Simulation summary

amorphous SiO2 surface bearing 4.1 OH groups per nm², reaction O-H* + CoCp(CO)2 → O-Co(CO)2* + CpH (CoCp(CO)2 = dicarbonyl(cyclopentadienyl)cobalt) at a full inhibitor layer of bis(dimethylamino)dimethylsilane (bound by SiMe2(NMe2)2 + H* → SiC4H12N* + C2H7N; 2.1 per nm²), 1.45 nm² cell
functional: HSE06-D3(BJ)//r2SCAN+rVV10
remark: not checked against measurements; one patch of a glass that a learned potential made; the slab has a lower form
transition-state energy (relative to the separated reactants): 1.83 eV
activation barrier (from the adsorbed state): 2.49 eV
shift of the transition-state energy by the inhibitor (inhibited less uninhibited surface, each at its best site): 0.78 eV
reaction energy (from the separated reactants to the adsorbed products): 1.10 eV
reaction energy (from the separated reactants to the separated products): 1.75 eV